We ran r2SCAN ΔSCF on an O atom (neighbours Ga at 1.99 Å (which has 5 O), Zn at 2.03 Å (4 O), Zn at 2.03 Å (4 O), In at 2.22 Å (5 O); 2.44 Å from the defect) at an O vacancy holding one H (charge +1; as H on metal; the missing O was bonded to 3 In and 1 Zn; nearest metals In at 2.0 Å, In at 2.1 Å, Zn at 2.5 Å, In at 2.6 Å and Zn at 3.2 Å) in amorphous In-Ga-Zn oxide (In:Ga:Zn = 2:1:3) (remark: not checked against measurements; a learned potential made the glass; without the cell's charged background, about 0.2 eV higher per unit of positive charge) and found that its core-level O 1s binding-energy shift (relative to its element's mean in the defect-free film) is 0.03 eV.
When yttrium-doped o-HfO₂ (Pbcn), dopant content 6.25% of cation sites, compensating oxygen-vacancy content 1.56% of oxygen sites (on a (111) polar-phase template at +3% epitaxial strain, in its own energetically favored orientation, one Hf₃₀Y₂O₆₃ quasirandom configuration) is calculated with r2SCAN+rVV10, the volume per cation site is 36.39 Å³ and the mean in-plane stress (positive if tensile) is 4.5 GPa.
We ran DD-r2SCAN on a vacancy of O next to a vacancy of O in α-Al2O3 in R-3c (net spin 1 μB at charge +3 and 0 μB at charge +2) (remark: one charge is never the lowest (negative U); a lower electronic state was found; the pair isn't bound at some charges; such values missed their lab check) and found that its relaxation energy (charge +3, from the geometry of charge +2) is 1.46 eV, its Huang Rhys factor (charge +3, from the geometry of charge +2) is 25, its effective phonon energy (charge +3, along the +3/+2 configuration coordinate) is 49 meV, its relaxation energy (charge +2, from the geometry of charge +3) is 1.42 eV, its Huang Rhys factor (charge +2, from the geometry of charge +3) is 23 and its effective phonon energy (charge +2, along the +3/+2 configuration coordinate) is 52 meV.
We ran HSE on a complex of Mo substituting for In and Ga substituting for In in bixbyite In₂O₃ (charge +1, spin 1, on the In site with 6 O at a mean 2.18 Å and the In site with 6 O at a mean 2.19 Å, about C1 symmetry, nucleus: In with 6 O at 2.12 to 2.25 Å, 3.32 Å from the atom with the most spin) and found that its quadrupole coupling eQVzz/h of ¹¹⁵In is 132 MHz, its field-gradient asymmetry η is 0.61, its net spin on the atom (in its Voronoi cell) is 0.009 electrons, its net s spin on the atom (in its PAW sphere) is 0.008 electrons and its net p spin on the atom (in its PAW sphere) is 0.003 electrons.